PBEsol on HSE06 geometries gives the nitrogen-scandium pair (N_O–Sc_Zr) in monoclinic ZrO2 (No. 14) (charge +1, spin 1/2, on the O site with 3 Zr at a mean 2.09 Å, about C1 symmetry, nucleus: Zr with 7 O at 2.08 to 2.28 Å, 3.14 Å from the atom with the most spin) (remark: the isotropic part is numerically unsure by about 3 MHz; the isotropic part lacks core polarization) an isotropic hyperfine parameter a for zirconium-91 of -15.5 MHz.
DD-PBE0 on HSE06 geometries predicts that Ga on Hf's site next to Ti on Hf's site in HfZrO4 (Pc) (polar orthorhombic phase, Hf and Zr in alternate (001) planes, charge 0, spin 1/2, about C1 symmetry, nucleus: Zr with 7 O at 2.03 to 2.25 Å, 2.18 Å from the atom with the most spin) (remark: hardly checked against measurements for such a metal; a lower, rearranged state exists; the isotropic part is numerically unsure by about 3 MHz; the isotropic part lacks core polarization) has an isotropic hyperfine parameter a for zirconium-91 of 5.09 MHz.